First-principles data

formula & space group & case & theory & remark & result \\
\hline
NaLiRaSnSe$_4$ & I-4 & uniaxially strained by +1.2% along [001] & r²SCAN & - & mean ε$_{trans}$ -0.304 % \\
CdBe$_2$S$_2$Se & Imm2 & uniaxially strained by +1.6% along [100] & GLLB-SC & - & calculated E$_g$ 3.30 eV \\
Sr$_3$BaS$_4$ & Cmmm & - & MACE-MPA-0 (machine-learned potential) & - & lowest zone-center optical phonon frequency (negative if imaginary) 72.58 1/cm \\
ScTiRe$_4$ & F-43m & - & PBEsol & without LO-TO splitting & highest Γ-point phonon frequency 278 1/cm \\
Sc$_3$InO$_6$ & R-3 & - & PBEsol & - & lowest zone-center optical phonon frequency (negative if imaginary) 109.2 1/cm; ⟨ε$_∞$⟩ 4.588; orientationally averaged refractive index in the long-wavelength limit 2.142; double refraction (n$_e$ − n$_o$) -0.005 \\
Zn$_2$MgAl$_2$ & I4/mmm & - & r2SCAN+SOC & - & density of states within about 0.2 eV of the Fermi energy 0.246 states/eV per atom \\
CdZn$_4$S$_2$Te$_3$ & R3m & - & PBEsol & - & incompressibility 56 GPa \\
CaZrPbO$_5$ & P-1 & - & r²SCAN & - & conduction-band effective mass 0.47 m_0 \\
ilmenite LN & - & biaxial ε$_∥$ = -0.5%, (0001) plane & PET-OMat-S (machine-learned potential) & - & strain-induced change in total energy 0.521 meV per atom; ⟨σ$_∥$⟩ (tension positive) -1.418 GPa \\
Cu$_2$HgIn$_2$Se$_5$ & Cm & - & HSE06 & - & hole conductivity effective mass (directional harmonic mean) 0.194 m_0 \\
Pb$_2$TiS$_3$Se$_3$ & P3m1 & - & optPBE-vdW & - & density of states within about 0.2 eV of the Fermi energy 0.320 states/eV per atom \\
YScAu$_2$Ge$_2$ & P3m1 & biaxial ε$_∥$ = +0.8%, (0001) plane & r²SCAN & doubtful: the average over energy may be far from the value at the Fermi level itself, and can even change the other way & density of states within about 0.2 eV of the Fermi energy 0.287 states/eV per atom \\
LaLiO2 & R-3m & - & r²SCAN & without LO-TO splitting & highest Γ-point phonon frequency 782 1/cm \\
GeHfO3 & P21/m & - & PBEsol & - & E$_{form}$ -2.64 eV/atom \\
Zr$_6$Ag$_3$Al$_2$In & Cmmm & - & HSE03 & - & calculated E$_g$ 0.00 eV \\
CsCuSe & Cmcm & - & PBEsol & - & calculated E$_g$ 1.50 eV \\
LiScSn2O6 & R3 & - & SevenNet-0+D3(BJ) (machine-learned potential) & - & volume 11.6 A^3/atom \\
Mo2Rh3Ag3 & Amm2 & - & r²SCAN & - & density of states within about 0.2 eV of the Fermi energy 0.877 states/eV per atom \\
HfRh$_2$Cu & Fm-3m & - & r2SCAN+D3(BJ) & - & density of states within about 0.2 eV of the Fermi energy 0.774 states/eV per atom; avg. Fermi velocity v$_F$ 3.213 10⁵ m/s \\
monoclinic As2Se3 & P21/c & +1.5% biaxial strain in the (010) plane & rVV10 & without LO-TO splitting & highest Γ-point phonon frequency 255 1/cm \\
HfZr$_2$Se$_3$Te$_3$ & P3m1 & 3 GPa & HSEsol & - & calculated E$_g$ 0.00 eV \\
BaHgAsH & P4/nmm & - & PBEsol & without LO-TO splitting & highest Γ-point phonon frequency 774 1/cm \\
Sr$_4$MgAg & P4/mmm & - & HSE06 & - & density of states within about 0.2 eV of the Fermi energy 0.919 states/eV per atom \\
delafossite LaCuO$_2$ & - & uniaxially strained by +1% along [11-20] & LDA & - & calculated E$_g$^dir 2.319 eV \\